Task: estimate the r2SCAN molecular dynamics result for one impact of a neutral 25 eV Ar atom on clean m-HfO2(-111) (incident along the normal, on a line that passes 0.83 Å from O 1.0 Å below the top and 1.46 Å from Hf 1.5 Å below the top, slab at 0 K) (remark: one trajectory, not a mean).
Answer: kinetic energy of the atoms that stay (at the run's end, after 229 fs) 8.90 eV, gain in potential energy (at the run's end, after 229 fs) 11.04 eV and energy carried off by the damping that stands for the surrounding solid (at the run's end, after 229 fs) 3.38 eV

Task: estimate the r2SCAN molecular dynamics result for one impact of a neutral 5 eV F atom on bare W(110) (incident along the normal, aimed at a point 0.1 Å from the highest W atom, on a line that passes 0.10 Å from W at the top and 1.48 Å from W 2.1 Å below the top, slab at 0 K) (remark: the total energy wasn't well conserved; one trajectory, not a mean).
Answer: kinetic energy of the atoms that stay (at the run's end, after 104 fs) 0.46 eV, gain in potential energy (at the run's end, after 104 fs) 1.02 eV and energy carried off by the damping that stands for the surrounding solid (at the run's end, after 104 fs) 0.01 eV

Q: What does r2SCAN molecular dynamics give for one impact of a neutral 5 eV Ar atom on graphite(0001) surface (impact at 45° to the surface normal on a slab at 0 K, incoming line at perpendicular distances of 1.47 and 0.92 Å from two uppermost C atoms) (remark: the total energy wasn't well conserved; one trajectory, not a mean)?
A: The kinetic energy of the atoms that stay (at the run's end, after 218 fs) is 1.32 eV, the gain in potential energy (at the run's end, after 218 fs) is 0.62 eV and the energy carried off by the damping that stands for the surrounding solid (at the run's end, after 218 fs) is 0.49 eV.

Task: estimate the r2SCAN molecular dynamics result for one impact of a neutral 15 eV Ar atom on (2×1)-reconstructed silicon (100) surface with one fluorine atom bonded to each dimer atom (incident along the normal, aimed at a point 0.1 Å from the highest atom, which is F, on a line that passes 0.11 Å from F 1.5 Å above the top and 0.60 Å from Si at the top, slab at 0 K) (remark: the total energy wasn't well conserved; one trajectory, not a mean).
Answer: kinetic energy of the atoms that stay (at the run's end, after 535 fs) 3.39 eV, gain in potential energy (at the run's end, after 535 fs) 6.70 eV and energy carried off by the damping that stands for the surrounding solid (at the run's end, after 535 fs) 4.84 eV

Q: What does r2SCAN molecular dynamics give for one impact of a neutral 6.8 eV Xe atom on bare Pt(111) (incident at 30° from the normal, on a line that passes 0.92 Å from Pt at the top and 1.86 Å from Pt at the top, slab at 0 K) (remark: one trajectory, not a mean)?
A: The kinetic energy of the atoms that stay (at the run's end, after 372 fs) is 2.21 eV, the gain in potential energy (at the run's end, after 372 fs) is 1.23 eV and the energy carried off by the damping that stands for the surrounding solid (at the run's end, after 372 fs) is 0.86 eV.